First-principles data

Crystal & System & Functional & Remark & Result \\
\hline
splitting of SiF₂CH₃* into CH₃* + SiF₂* on the mixed nickel/silicon-terminated NiSi(111) surface & - & r2SCAN+rVV10//rev-vdW-DF2 & the same calculation in rev-vdW-DF2 missed its lab check; a stray imaginary mode, so a lower structure may lie near & activation energy from the adsorbed reactant 0.83 eV \\
gas-phase reaction Hf(MeCp)2Me(OMe) → Hf(MeCp)2HMe + HCHO & - & transition-state theory on CCSD(T)//PBE0-D3(BJ) & not checked against measurements & lg(k∞/s⁻¹) at T = 200 °C -15.0; lg(k∞/s⁻¹) at T = 300 °C -10.2; lg(k∞/s⁻¹) at T = 400 °C -6.7 \\
rearranged form of bare monoclinic HfO2(001), after replacing 8.5 O per nm² by 2 F each & reaction O(surface) + 2 HF(g) → 2 F(surface) + H2O(g), 1.05 nm² cell & HSE06//r2SCAN+rVV10 & not checked against measurements; a rebuilt layer, which a real surface needn't reach & avg. reaction energy, zero to current coverage -1.85 eV; mean energy of reaction for raising the coverage from 5.7 per nm² to this value -1.19 eV \\
gas-phase dissociative electron attachment e⁻ + RuCpMe(CO)2 → RuMe(CO)2⁻ + Cp & - & r2SCAN-D4//ωB97X-D3(BJ) & not checked against measurements & thermodynamic energy threshold E_thr at 0 K 2.08 eV \\
Si-doped Pbcn HfO₂ (6.25 cat.% Si) & coherent with the (111) plane of the polar phase at +3% biaxial strain, in its own most stable orientation, one SQS supercell (Hf₃₀Si₂O₆₄) & r2SCAN & not checked against measurements & short lattice constant of the pseudocubic cell 4.963 Å; intermediate edge length of the pseudocubic cell 5.165 Å; length of the longest pseudocubic cell edge 5.586 Å \\
amorphous Al2O3 with 7.2 OH per nm² & reaction MoCl5 → MoCl4* + Cl* at a full inhibitor layer of aniline (bound by aniline + OH* → C6H6N* + H2O; 4.5 per nm²), 1.11 nm² cell & r2SCAN+rVV10 & not checked against measurements; a structure isn't fully relaxed; from a constrained structure, not a true saddle; one patch of a glass that a learned potential made; the slab has a lower form & energy of the transition state with respect to the separated reactants 2.88 eV; energy barrier with respect to the adsorbed state 3.52 eV; TS energy on the inhibited surface relative to that on the uninhibited surface, each at its best site 4.64 eV \\
bare W(110) vs. amorphous Si₃N₄ (4.3 nm⁻² NH₂, 4.3 nm⁻² NH) & initial uptake of MoCl5 after the inhibitor N,N-dimethylaniline (100 Pa; a full layer wherever it stays), precursor supplied at 10 Pa & transition-state theory on optB88-vdW//r2SCAN+rVV10 (no better than guessing on published processes) & r2SCAN+rVV10 missed its lab check on sticking probabilities; first steps on ideal surfaces, not a film's selectivity; one patch of a glass that a learned potential made; the slab has a lower form; this approach missed its lab check on selectivity; uptake on Si3N4 may be too high; uptake on W(110) may be too high & base-10 logarithm of the uptake rate on W(110) relative to Si₃N₄ at 250 °C 0.0; base-10 logarithm of the uptake rate on W(110) relative to Si₃N₄ at 400 °C 0.0 \\
α-cristobalite SiO2(101) with 4.9 single silanols per nm² & reaction Hf-O-H* + SiH(NMe2)3 → Hf-O-SiH(NMe2)2* + HNMe2 (next cycle's ligand exchange; following O-H* + HfCl4 → O-HfCl3* + HCl and then O-HfCl3* + H2O → O-HfCl2(OH)* + HCl and then O-HfCl2(OH)* + H2O → O-HfCl(OH)2* + HCl and then O-HfCl(OH)2* + H2O → O-Hf(OH)3* + HCl; the grafted Hf is bonded to one O and one OH of the surface), 1.63 nm² cell & ωB97M-V//r2SCAN+rVV10 & r2SCAN+rVV10 missed its lab check on barriers & activation energy with respect to the adsorbed reactant 0.46 eV; E_TS − E(separated reactants) -0.66 eV; barrier for the back reaction of the adsorbed products 1.12 eV; maximum uphill energy along the full pathway through desorption, from any state to any later one 0.60 eV \\